## amorphous multicomponent oxide with In, Ga and Zn cations in a mole ratio of 3:1:2, Zn atom (bonded to 5 O; 3.51 Å from the defect) at interstitial H (charge +1; as a hydroxyl; nearest metals In at 2.5 Å, Ga at 2.5 Å, In at 2.6 Å, In at 2.7 Å and Zn at 2.8 Å)
LAK on r2SCAN geometries results
remark: such values missed their lab check; a learned potential made the glass
quadrupole coupling C_Q of ⁶⁷Zn: -16.4 MHz

## hexagonal silicon carbide (SiC) in P6_3mc, 6H, relaxed (pure) shear in the (0001)[2-1-10] system
GGA-PBEsol results
remark: the same calculation in r2SCAN missed its lab check
ideal shear strength (first peak of the true stress): 29.5 GPa

## pristine p(2×2)-reconstructed Si(100) with buckled dimers, N atom (bonded to 2 C and Hf) of intact adsorbed HfCp(NMe2)3, adsorbed at a surface density of 0.85 × 10¹⁴ per cm²
PBEsol ΔSCF on r2SCAN+rVV10 geometries results
remark: not checked against measurements; partly dissociated, with a bond stretched by over 18%
core-level N 1s binding-energy shift (relative to N bonded to 2 C and Hf in gaseous HfCp(NMe2)3, a mean over 3 such atoms): 0.38 eV

## a-InGaZnO4, O atom (bonded to 2 In and 2 Ga; 3.30 Å from the defect) at an O vacancy with one H 2.3 Å away (charge +1; as H on metal; the missing O was bonded to 1 In, 1 Ga and 2 Zn; the metals nearest to the vacant site are Ga at 2.0 Å, Zn at 2.2 Å, Zn at 2.4 Å, In at 3.0 Å and Ga at 3.1 Å)
HSE06 on r2SCAN geometries results
remark: such values missed their lab check; a learned potential made the glass; the sign means little, as η is near 1
quadrupole coupling C_Q of ¹⁷O: 3.24 MHz

## bixbyite indium oxide, complex formed by a molybdenum-on-indium substitution and an indium vacancy, charge +1, spin 1/2, on the In site with 6 O at a mean 2.18 Å and the In site with 6 O at a mean 2.19 Å, about C1 symmetry, nucleus: Mo with 6 O at 1.75 to 2.20 Å, part of the defect, 5.45 Å from the atom with the most spin
PBEsol on HSE06 geometries results
remark: this charge is never the stable one
net spin on the atom (in its Voronoi cell): 0.000 electrons

## α-Al2O3 in R-3c, Mg on Al's site next to Zn on Al's site, charge +1, spin 3/2, about C1 symmetry, nucleus: Mg with 6 O at 1.93 to 2.33 Å, part of the defect, 2.33 Å from the atom with the most spin
PBEsol on HSE06 geometries results
remark: the isotropic part lacks core polarization
isotropic ²⁵Mg hyperfine coupling a: 0.68 MHz
axial ²⁵Mg hyperfine coupling b (A∥ = a + 2b): -0.20 MHz

## zinc-blende InP in F-43m, Cd on In's site next to Se on P's site, charge 0, atom: Cd with 3 P at 2.52 Å and 1 Se at 2.77 Å, part of the defect
r²SCAN results
Bader charge of Cd (ground state): 0.62 e

## Ge(100)-(2×1):H, one H per surface dimer atom, reaction Ge-H* + TiCl4 → Ge-Cl* + TiHCl3 (ligand's swap with surface hydrogen), A = 1.28 nm² per surface cell
transition-state theory on HSE06-D3(BJ)//r2SCAN+rVV10 results
remark: not checked against measurements; the products lie above the transition state
log10 of the rate constant of crossing the barrier in s⁻¹ (from the adsorbed state, 300 °C): 2.9
log10 of the rate constant of crossing the barrier in s⁻¹ (from the adsorbed state, 400 °C): 4.3

## WSi2 in I4/mmm, Cl trapped at a vacancy of W
RPBE on rescaled r2SCAN geometries results
remark: not checked against measurements
log10 of the vacancies per host atom needed to trap half of the Cl (100 °C): -74.9
log10 of the vacancies per host atom needed to trap half of the Cl (400 °C): -41.7
log10 of the vacancies per host atom needed to trap half of the Cl (800 °C): -26.4

## orthorhombic Ga1 Pt1 Sc1 in Pnma, monocrystalline with (011) top facet, current flow along [100], zero surface specularity
r2SCAN + a Boltzmann size-effect model results
remark: not checked against measurements; its bulk resistivity comes from a calculation that missed its lab check
square-wire resistivity at 295 K (5 nm wide): 34.5 μΩ cm
square-wire resistivity at 295 K (10 nm wide): 28.2 μΩ cm
square-wire resistivity at 295 K (20 nm wide): 25.0 μΩ cm

## interstitial C near the interface of Al2O3 on 4H-SiC(0001), 1.7 Å into the amorphous Al2O3 from interface 2, the C face, (000-1), of 4H-SiC against Al2O3, bonded to 1 Al + 2 O at charge 0, bonded to 2 Al + 1 O at charge -4, Fermi level at the VBM of 4H-SiC, against graphite
HSE results
remark: one site in one model; includes a wider rearrangement of the stack; its rebonding leaves an atom further out short of a bond; involves a charge that breaks a bond of the interface's own; the defect moves or rebonds away from this site; not converged with the cell's size; not checked against measurements
formation energy (charge -1): 3.43 eV

## amorphous As2Se3, reaction As-Se + NH3 → As-NH2 + H-Se of one molecule with one As-Se bond, at one 2.42 Å bond picked as typical, with the attacked As bonded to 3 Se, and the leaving Se to 2 As at an angle of 100° to the bond
r2SCAN+rVV10 results
remark: a learned potential made the glass
zero-point correction to the energy of the molecule beside the bond before it reacts (relative to the free gas and the empty glass): 0.09 eV
zero-point correction to the transition-state energy (relative to the free gas and the empty glass): -0.05 eV
zero-point correction to the reaction energy (from the free gas and the empty glass): -0.02 eV

## Al(CH3)2Cl* + RuF5* → Al(CH3)2ClF* + RuF4* on RuAl(110) (Al/Ru termination)
RPBE//rev-vdW-DF2 results
remark: this method puts whole depositions too far uphill; an adsorbate has partly split
reaction energy (each species adsorbed separately): -0.96 eV

## Ti substituting for Al at the coincidence interface of RhAl(110) with O-terminated α-quartz SiO2(0001), substituting on the most open Al site, one solute atom per 1.25 nm², matched at 10:6 surface cells, rotated by 0°, SiO2 strained by 0.9% and -1.1%
r²SCAN results
remark: not checked against measurements; an idealized interface, with no sites tried inside the SiO2; the partner has distorted
segregation energy from a substitutional site in bulk RhAl (negative if bound): -0.70 eV

## amorphous indium-zinc oxide (1:5 In:Zn), O atom (neighbours Zn at 1.93 Å (which has 4 O), Zn at 1.97 Å (4 O), Zn at 1.98 Å (4 O), Zn at 2.04 Å (4 O)), pristine, quenched model 3
r2SCAN ΔSCF results
remark: not checked against measurements; a learned potential made the glass
core-level O 1s binding-energy shift (relative to its element's mean in the defect-free film): 0.16 eV

## gas-phase reaction of Nb(N(CH3)2)5 with H2O2 to form Nb(N(CH3)2)4(OOH) and HN(CH3)2
transition-state theory with Eckart tunneling on ωB97M-V//ωB97X-D3(BJ) results
remark: this method missed its lab check on rates; part of the path wasn't followed, so the barrier may be higher; overstated, as the saddle lies below the reactants
log10 of the reaction probability per collision (100 °C, high-pressure limit): -2.0
log10 of the reaction probability per collision (200 °C, high-pressure limit): -2.8
log10 of the reaction probability per collision (300 °C, high-pressure limit): -3.4
log10 of the reaction probability per collision (400 °C, high-pressure limit): -3.7